* reaction CH2CCCHCHC* + O* → CHCCCHCHC* + OH* on the Ir(211) surface: optB88-vdW//rev-vdW-DF2 (remark: the same calculation in rev-vdW-DF2 missed its lab check) activation barrier from the separately adsorbed reactants 1.78 eV
* Ru(acac)2* + H* → Ru(acac)* + Hacac* on Ru(10-15), Hacac: acetylacetone (enol), acac: acetylacetonate: r2SCAN+rVV10//rev-vdW-DF2 (remark: the same calculation in rev-vdW-DF2 missed its lab check; close to its periodic image, so may depend on the cell's size) activation barrier from the separately adsorbed reactants 1.61 eV